First-principles data

We ran ωB97M-V/SMD//B3LYP-D4 on the aqueous cleavage of the Si-O bond of Si(CH3)2-O in the ring Si(CH3)2O(SiH2O)3 (a cluster model of a low-k organosilicate) by acid hydrolysis with H3O⁺ (extra explicit waters: 3, etchant: 1 M, mechanism: associative) (remark: this method missed its lab check; probably too high, as the hydronium must stay beside the bond) and found that its ΔG‡ at 25 °C (maximum rise in G from the reactants or any prior minimum) is 100.1 kJ mol⁻¹, its common logarithm of the transition-state theory (TST) rate per bond per second in 1 molar etchant at 25 °C is -4.7 and its Eyring log(k_2/M⁻¹ s⁻¹) per bond at 25 °C and infinite dilution is -4.7.

We ran optB88-vdW//rev-vdW-DF2 on the surface reaction cyclo[CCH(O)CHCHCH](ads) → cyclo[CCHCHCHCH](ads) + O(ads) on Cu(111) (remark: the same calculation in rev-vdW-DF2 missed its lab check) and found that its activation energy from the adsorbed reactant is 0.66 eV.

We ran rev-vdW-DF2 on extra O atom on RhAl(110) (Al/Rh termination) at a pre-existing O coverage of 5.9 nm⁻² (periodic surface cell of 1.01 square nanometres) and found that its q_ads (Bader) is -1.45 e, its work function change upon adsorption, ΔΦ is 0.21 eV and its maximum harmonic vibrational wavenumber of the adsorbate is 569 1/cm.

We ran PBEsol on HSE06 geometries on the S_Ge–O_i center in Ge (at the measured lattice, charge +1, spin 1/2, about C1 symmetry, nucleus: Ge with 4 Ge at 2.44 to 2.45 Å, 6.08 Å from the atom with the most spin) and found that its net unpaired spin inside the atomic Voronoi polyhedron is 0.020 electrons.

We ran r²SCAN+rVV10 on the reaction N-H* + Co(iPr-amd)2 → N-Co(iPr-amd)* + HiPr-amd (first ligand exchange; iPr-amd = N,N'-diisopropylacetamidinato) on β-Si3N4(0001) with 6.0 NH2 and 6.0 NH per nm² (1.50 nm² cell) and found that its zero-point vibrational contribution to the activation energy out of the adsorbed precursor state is -0.08 eV.

When the recoil ejection of SiF from the surface of (100)-oriented Si slab with a 2×1 reconstruction and every dimer atom singly terminated by F (kick 50° from the outward normal at a random open azimuth to the group SiF as a whole, which has 3 Si-Si bonds to the surface and whose Si lies 1.51 Å below the highest atom, 1.18 nm² cell at 0 K, one trajectory after a recoil of 7.925 eV, the departing fragment being the kicked atoms with any ligands that hung on them, less any that have broken away) is calculated with r²SCAN molecular dynamics (remark: may be off, as the trajectory didn't conserve energy well), the normal kinetic energy of the departing fragment at 15.67 fs is 2.60 eV, the normal kinetic energy of the departing fragment at 31.3 fs is 1.46 eV, the normal kinetic energy of the departing fragment at 60.36 fs is 0.57 eV, the normal kinetic energy of the departing fragment at 96.18 fs is 0.33 eV, the normal kinetic energy of the departing fragment at 148.48 fs is 0.16 eV and the normal kinetic energy of the departing fragment at 194.25 fs is 0.63 eV.

When AlN in the P63mc structure containing 6.7×10²⁰ selenium impurities per cubic centimeter on 1.39% of the nitrogen lattice positions (periodic neutral doping, host r2SCAN lattice, single mirror plane at the site, without spin-orbit coupling) is calculated with TASK on r²SCAN geometries (remark: not checked against measurements), the magnetic moment per impurity atom is 1 μB, the local magnetization on Se is 0.00 μB and the magnetic moment on the ligands of Se is 0.14 μB.

When interstitial Nb (Nb_i) diffusion in orthorhombic Ni2Si (space group No. 62) (cell setting with b < a < c) is calculated with DFT (r2SCAN), the Bader charge on Nb in the most stable configuration is 1.19 e, the local magnetic moment on Nb in the most stable configuration is 0 μB, the relaxation volume Ω_rel of the lowest-energy state is 27.3 Å^3, the shortest Nb–Si interatomic distance in the most stable configuration is 2.52 Å and the shortest Nb–Ni interatomic distance in the most stable configuration is 2.65 Å.